Simulation summary

Q: What does r²SCAN give for the BaNiH4(010) surface (Cmcm) (no spin)?
A: The work function is 2.76 eV.

Task: estimate the r²SCAN result for the ZrVMo(031) surface (Imma).
Answer: work function 3.59 eV

Task: estimate the r²SCAN result for the Rh2InSi(101) surface (Pnma).
Answer: work function 4.39 eV

Task: estimate the r²SCAN result for the (210) facet of TiP2 (titanium diphosphide) (Pnma).
Answer: work function 4.45 eV